First-principles data

layered hexagonal phase of GaN containing beryllium at 8.33% and germanium at 8.33% of the cation sites, constrained to stay flat, fully relaxed, single Ga40Be4Ge4N48 SQS by r2SCAN+rVV10 (remark: not checked against measurements) -> energy above the wurtzite phase 453.4 meV per formula unit
Ir (iridium) (#225), (111) cleavage with Fe replacing Ir atoms at the fracture plane, Fe coverage 3.91 atoms nm⁻² or 1 per 4 primitive 1×1 cells, no net cell charge, cleavage through a 2.22 Å interlayer gap by PBEsol on rescaled r2SCAN geometries (remark: not checked against measurements) -> change in the work of rigid separation from the pure host value, per iron atom 0.14 eV, maximum traction under rigid separation (estimated at the r2SCAN peak-traction opening) 43.7 GPa, peak traction change Δσ_max/σ_max,0 relative to the pure crystal (estimated at the r²SCAN peak opening) -2.2 %